gaseous HfEt(NMe2)2, name: bis(dimethylamido)(ethyl)hafnium by ωB97M-V//ωB97X-D3(BJ) (remark: more diffuse functions might bind the anion more) → hafnium 5d content of the orbital containing the added electron in the relaxed negative ion 52 %, hafnium 6s content of the orbital containing the added electron in the relaxed negative ion 33 %, excess-electron orbital weight outside the occupied free-atom shells (relaxed anion) 8 %, √⟨r²⟩ of the excess-electron orbital at the anion's equilibrium structure 2.5 Å
gaseous HfCl3(OPh), name: trichloro(phenoxo)hafnium by ωB97M-V//ωB97X-D3(BJ) → hafnium 5d content of the orbital containing the added electron in the relaxed negative ion 60 %, hafnium 6s content of the orbital containing the added electron in the relaxed negative ion 24 %, chlorine 3p content of the orbital containing the added electron in the relaxed negative ion 7 %, excess-electron orbital weight outside the occupied free-atom shells (relaxed anion) 8 %, √⟨r²⟩ of the excess-electron orbital at the anion's equilibrium structure 1.8 Å